Simulation summary

At the LDA level, a two-dimensional (2D) nanosheet of SnVS2Se2 [Pm, #6] (1 layer) (remark: doubtful: it includes the strain energy of another functional's geometry) shows a ΔEf of -0.50 eV atom⁻¹. At the PBE+D3(BJ) level, Sn2TaHfS8 [P2/m, #10] shows a ΔEf of -0.92 eV atom⁻¹. According to MACE-MPA-0 (machine-learned potential), NbTaNa2O6 [Fm-3m, #225] has a ΔEf of -2.68 eV atom⁻¹. According to PBE+D3, Mg2Cd2SeTe3 [C2] (remark: doubtful: it includes the strain energy of another functional's geometry) has a ΔEf of -0.73 eV atom⁻¹.